Calculated properties

With BLYP, we obtain for Ga₂Al₂N₃Sb [Cm] (remark: doubtful: it includes the strain energy of another functional's geometry) a formation energy from the elements of -0.30 eV per atom.

Calculations on Hf₄S₅Se₃ [Pm] with rVV10 yield a formation energy from the elements of -1.54 eV per atom.

Calculations on LiScNiGe [F-43m] with HSE06 (remark: doubtful: it includes the strain energy of another functional's geometry) yield a formation energy from the elements of -0.70 eV per atom.

Calculations on Hg₇SeTe₆ [R3m] with mBEEF (remark: doubtful: it includes the strain energy of another functional's geometry) yield a formation energy from the elements of -0.24 eV per atom.

With PET-MAD-S 1.6 (machine-learned potential), we obtain for SnGe₅Pb₂ [R3m] a formation energy from the elements of 0.18 eV per atom.

With mBEEF, we obtain for La₂Al₂Te [R3̄m] a formation energy from the elements of -1.07 eV per atom.

Calculations on Sc₄As₃Te [Cmmm] with r2SCAN yield a formation energy from the elements of -1.57 eV per atom.

Calculations on Mg₂Cd₂ZnTe₅ [I4̄m2] with PBEsol yield a formation energy from the elements of -0.55 eV per atom.